Simulation summary

## tetragonal ZrS (P4/nmm, No. 129), biaxially strained by +1% in the (001) plane
PET-MAD-S 1.6 (machine-learned potential) results
energy relative to the unstrained cell: 3.299 meV/atom
mean in-plane stress, positive in tension: 2.736 GPa

## In3Ga2Al2P7 (R3m)
PET-OMat-S+D3(BJ) (machine-learned potential) results
remark: without LO-TO splitting
top optical phonon: 454 cm-1